dimerized Si0.5Ge0.5(100) (2×1) precovered with one H per dimer atom and loaded with an additional 2.4 HCl per nm², recoil ejection of GeH2 from the surface, center-of-mass impulse on GeH2 along the outward normal, with its Ge atom 3.11 Å below the highest atom and 2 Ge-Ge bonds to the substrate, cell area 1.22 nm², T = 0 K; DFT (r2SCAN); mean length of its Ge-Ge bonds to the surface (before the kick) 2.41 Å; mean Ge-H bond length within the group (before the kick) 1.54 Å; net charge of the group from Bader analysis before the impulse 0.02 e